Within r²SCAN+U, KNpO₃ (space group Pnma, no. 62) is found to have a formation energy relative to the convex hull of 25 meV/atom and a volumetric mass density of 6.76 g/cc.

Within r2SCAN, Al₂O₉Sr₃Ti (space group P3̄m1, no. 164) is found to have a ρλ along the worst axis of 36.8 ×10⁻¹⁶ Ω m² and a spin polarization P of the electric current of -98 %.

Within r²SCAN+U+rVV10, Br₆NaTl₂V (space group R3̄, no. 148) is found to have a depth of the opposite-spin VBM below the overall VBM of 0.23 eV and an energy of the other spin channel's band edge above the conduction band minimum of 1.26 eV.

Ge₄IrRh₃Sr₂ (space group P4̄m2, no. 115) was studied in r2SCAN, where its mean atomic volume equals 19.1 Å3/atom.